Computed values

Calculations on a (110)-oriented Sc5Pt4Ga surface (P4/mmm) (7.0 Å thin film) with r2SCAN yield a surface energy of 1.29 J/m².